Calculated properties

HSE06-D3//r2SCAN+rVV10 predicts that MgCp2 adsorbed on 4H-SiC(0001), with one H on each top Si atom (molecularly adsorbed at 1.02 per nm²) (remark: not checked against measurements) has an adsorbate binding energy Eb (more negative = stronger binding) of -0.45 eV.

HSE06 gives interstitial F in amorphous In-Ga oxide (In:Ga = 1:1) (mean over 3 sites with 2 In around the defect's anion) (remark: a learned potential made the glass; not checked against measurements; a lower hop is often missed; one hop doesn't show how mobile it is) a minimum single-hop activation energy for F migration, q = -1 of 1.20 eV.

HSE06 (partly with r2SCAN force constants) + T-matrix and Boltzmann transport predicts that a Ti interstitial in zinc-blende GaAs (charge state +1, 3 unpaired electrons, free-carrier scattering neglected, defect concentration 1 × 10²⁰ cm⁻³) (remark: the same calculation in r2SCAN missed its lab check on dopants that give free carriers; the defect's scattering is probably a little low; leaves out scattering by the defect's spin or reorientation) has a phonon thermal conductivity at room temperature including only the defect's force-constant perturbation and not its mass of 31.9 W/m-K.

RPBE on r2SCAN geometries gives one impact of a neutral 25 eV Ar atom on β-Si₃N₄(0001) surface with 6.0 NH₂/nm² and 6.0 NH/nm² (incident along the normal, aimed at a point 0.1 Å from the highest Si atom, on a line that passes 0.52 Å from H 0.9 Å above the top and 0.98 Å from N at the top, slab at 0 K, at the moment of the greatest force on the projectile) (remark: not checked against measurements; one trajectory, not a mean) a potential energy referenced to the undisturbed surface and a distant projectile of 15.76 eV.

HSE06 on r2SCAN geometries gives an O atom (bonded to 1 In and 2 Zn; 2.81 Å from the defect) at an O vacancy holding two H (charge +2; as one H on metal and a hydroxyl; the missing O was bonded to 2 In and 1 Zn; nearest metals In at 1.8 Å, Zn at 2.5 Å, Zn at 2.7 Å, In at 2.8 Å and Zn at 3.2 Å) in amorphous In-Ga-Zn-O (In:Ga:Zn = 2:1:2) (remark: such values missed their lab check; a learned potential made the glass; the structure isn't a minimum in HSE06; includes a lasting rearrangement of the glass) a ¹⁷O quadrupole coupling C_Q (eQV_zz/h) of 5.64 MHz.

B2GP-PLYP-D3(BJ)//ωB97X-D3(BJ) gives gaseous CoCp(NCMe) (name: (acetonitrile)(cyclopentadienyl)cobalt) (remark: not checked against measurements; a ground state's spin is unsure; spin-contaminated) a vertical ionization energy of 6.81 eV, an adiabatic ionization energy (AIE) including structural rearrangement of the cation of 5.53 eV and a vertical electron affinity EA_v of 0.62 eV.

r2SCAN predicts that an added Ga atom in a-Al₃O₃N (q = +1, mean over supercells) (remark: a learned potential made the glass) has a Bader atomic charge of Ga at the migration starting point of 0.65 e, a total spin moment at the initial state (IS) of the hop of 0.0 Bohr magnetons, a dNN(Ga) in the initial state of migration of 1.97 Å and a distortion energy of the amorphous matrix in the initial state of migration of 3.18 eV.

r2SCAN+rVV10//rev-vdW-DF2 gives the reaction Hf(CH3)2Cp2* → Hf(CH2)(CH3)Cp2* + H* on Hf/N-terminated HfN(100) (remark: this method puts whole depositions too far uphill; an adsorbed state has a lower form, perhaps behind a barrier) a surface reaction energy ΔE, each adsorbate in its own cell of -0.71 eV.

r2SCAN predicts that an In atom (bonded to 6 O; 3.69 Å from the defect) at an O vacancy holding one H (charge +1; as H on metal; the missing O was bonded to 1 In, 2 Ga and 1 Zn; nearest metals Ga at 1.8 Å, Zn at 2.1 Å, Ga at 2.3 Å, In at 2.4 Å and Ga at 3.5 Å) in amorphous In-Ga-Zn-O (In:Ga:Zn = 1:4:1) (remark: such values missed their lab check, which had only other elements; a learned potential made the glass) has a C_Q(¹¹⁵In) of -299 MHz and a quadrupole asymmetry parameter η of 0.56.

r2SCAN+rVV10 predicts that one Kr atom in a-Nb₂O₅ (at one cell's bottleneck, in a ring of 7 Nb and 7 O atoms, centred 1.97 Å from the nearest atom of the undisturbed glass, closest contact Kr to O 2.72 Å) (remark: a learned potential made the glass; bonds of the glass change) has a distance covered in the barrier-crossing hop of 2.3 Å, a greatest start-to-end displacement of an atom of the glass matrix in the activated hop of 2.3 Å, an ETS − E(shallower site) for that single hop at coarser settings of 0.61 eV and an ETS − E(deeper site) for that single hop at coarser settings of 2.40 eV.

ωB97M-V with measured sublimation enthalpies and rev-vdW-DF2's formation energy of the solid gives the reaction Ni(acac)2(g) + SiCl4(g) + 5 H2(g) → NiSi(s) + 2 CH2CHCHCCH2(g) + 4 HCl(g) + 4 H2O(g) (acac: acetylacetonate) (remark: this method missed its lab check) a change in enthalpy on reaction, ΔH, at 298 K of 4.82 eV.

harmonic transition-state theory on RPBE//rev-vdW-DF2 predicts that the reaction Ir(EtCp)(chd)* + O* → Ir(cyclo[C(CHCH3)CHCHCHCH])(chd)* + OH* on Ir(211) precovered with 7.7 O per nm² (1.82 nm² cell, chd: 1,3-cyclohexadiene) (remark: an adsorbate's ring lies on the surface, and has nearly left its metal; may be too fast, as any rise to the separated fragments isn't counted) has a log₁₀(k1/s⁻¹), forward step, per site with θ = 1 for each adsorbed reactant, T = 200 °C of 1.0, a log₁₀(k1/s⁻¹), forward step, per site with θ = 1 for each adsorbed reactant, T = 300 °C of 3.1 and a log₁₀(k1/s⁻¹), forward step, per site with θ = 1 for each adsorbed reactant, T = 400 °C of 4.6.

r2SCAN+rVV10 gives the band of the Mo-O stretch of O bonded to Mo (one mode per cell) at the reacting site after the step O-MoOCl3* + NH3 → O-MoOCl2(NH2)* + HCl (earlier: MoOCl4 binds at O-H and loses Cl as HCl) on α-cristobalite SiO₂(101) slab bearing 4.9 single silanols (≡Si-OH) per square nanometer of surface (computational cell 1.6 nm² in area) (remark: such values missed their lab check in r2SCAN+rVV10; the product may have lower forms) a harmonic normal-mode frequency of 1065 cm-1 and a harmonic wavenumber after deuteration (H → D) of 1064 cm-1.

r2SCAN+rVV10 on rescaled PBEsol geometries predicts that the step along [1-210] (that of faces tilted towards (10-10)) on the (10-11) surface of hexagonal Co [P6₃/mmc, #194] (vicinal surface: (202̄1), unreconstructed, step height: one layer, terrace width: 8.0 Å, terrace termination: short d12, edge termination: 2nd lowest PBEsol energy, min. CN: 6 (Co)) (remark: such dipoles came out smaller than the few measured ones) has a step-induced dipole moment μ per edge repeat (μ > 0 lowers the work function) of 0.206 D.

HSE06 gives Ag atom occupying the N lattice site of a freestanding h-BN single layer (remark: the electrons may not be bound; such values missed their lab check) a charge-state transition level (0/−) referenced to the VBM of 5.19 eV and a vacuum-aligned ε(0/-1) of -1.38 eV.

PBE0-D3(BJ) on r2SCAN+rVV10 geometries gives the reaction Zn-O + NH3 → Zn-NH2 + H-O of one molecule with one Zn-O bond in a-ZnSnO₃ (one typical site with d(Zn–O) = 2.09 Å, CN(attacked Zn) = 4 O, CN(leaving O) = 2 Sn + 1 Zn, angles at O = 95° and 140° to this bond) (remark: not checked against measurements; a learned potential made the glass; other bonds change too; the search is unsure in glasses with a metal) a pre-reaction complex (PRC) formation energy from the free gas molecule and the empty glass host of 1.38 eV.